Computed values

| crystal | system | theory | remark | result |
|---|---|---|---|---|
| bare amorphous HfO2 | tetrakis(dimethylamido)hafnium adsorbed on a full inhibitor layer of butanethiol (bound by BuSH → C4H9S* + H*; 0.8 per nm²), 1.19 nm² cell | transition-state theory on rev-vdW-DF2//r2SCAN+rVV10 | not checked against measurements; one patch of a glass that a learned potential made; with estimated vibrations | Arrhenius parameter E$_{a}$ of molecular desorption at 250 °C 2.58 eV; log10 of the molecular desorption rate constant in s⁻¹ at 150 °C -8.1; log10 of the molecular desorption rate constant in s⁻¹ at 250 °C -2.2; log10 of the molecular desorption rate constant in s⁻¹ at 350 °C 1.8 |
| clean TiN(100) | tricarbonyl(cycloheptatriene)molybdenum adsorbed on a full inhibitor layer of trimethoxy(propyl)silane (bound by Si(nPr)(OMe)3 → SiC5H13O2* + CH3O*; 1.7 per nm²), supercell area of 1.78 nm² | r2SCAN+rVV10 | not checked against measurements | molecular adsorption energy (negative if bound) -1.08 eV |
| clean (110) facet of W | tetrakis(dimethylamido)hafnium adsorbed on a full inhibitor layer of (3-aminopropyl)triethoxysilane (bound by APTES → SiC7H18NO2* + C2H5O*; 1.3 per nm²), supercell area of 1.48 nm² | r2SCAN+rVV10 | not checked against measurements; the reference layer relaxed to a lower form | molecular adsorption energy (negative if bound) -0.71 eV |
| clean (0001) facet of Ru | reaction Ru(acac)3 → C15H20O6Ru* + H* (by C-H scission; Ru(acac)3 = tris(acetylacetonato)ruthenium) at a full inhibitor layer of acetic acid (bound by AcOH → C2H3O2* + ½ H2; 7.6 per nm²), supercell area 1.57 nm², p$_{gas}$ = 10 Pa | transition-state theory on rev-vdW-DF2//r2SCAN+rVV10 | not checked against measurements; a higher saddle may lie on the way; a product has no bond to the surface, and might desorb; the inhibitors move aside, over an unknown barrier; with estimated vibrations | log10 of the rate constant of the reverse reaction in s⁻¹ at 250 °C -0.8 |
| amorphous SiO2 with 4.1 OH per nm² | reaction O-[C3H9Si]* + Ru(EtCp)(NC4H4) → O-Ru(NC4H4)* + [C3H9Si]EtCp (Ru(EtCp)(NC4H4) = (ethylcyclopentadienyl)(pyrrolyl)ruthenium) at a full inhibitor layer of (dimethylamino)trimethylsilane (bound by SiMe3(NMe2) + H* → SiC3H9* + C2H7N; 2.8 per nm²), less one molecule per cell,, 1.45 nm² cell, gas at 10 Pa | transition-state theory on ωB97M-V//r2SCAN+rVV10 | not checked against measurements; a higher saddle may lie on the way; from a constrained structure, not a true saddle; one patch of a glass that a learned potential made; the slab has a lower form; with estimated vibrations | common logarithm of the net per-site reaction rate in s⁻¹ at 150 °C, competition from other reactions ignored -40.0; common logarithm of the net per-site reaction rate in s⁻¹ at 250 °C, competition from other reactions ignored -32.5; common logarithm of the net per-site reaction rate in s⁻¹ at 350 °C, competition from other reactions ignored -27.6 |
| clean (111) facet of Cu | reaction Co(CO)3(NO) → Co(CO)2(NO)* + CO* at a full inhibitor layer of butanethiol (bound by BuSH → C4H9S* + ½ H2; 6.1 per nm²), supercell area 1.48 nm², p$_{gas}$ = 10 Pa | transition-state theory on optB88-vdW//r2SCAN+rVV10 | not checked against measurements; from a constrained structure, not a true saddle; the final products' energy is unknown; the inhibitors move aside, over an unknown barrier; with estimated vibrations | common logarithm of the net per-site reaction rate in s⁻¹ at 150 °C, competition from other reactions ignored -42.6; common logarithm of the net per-site reaction rate in s⁻¹ at 250 °C, competition from other reactions ignored -34.5; common logarithm of the net per-site reaction rate in s⁻¹ at 350 °C, competition from other reactions ignored -29.0 |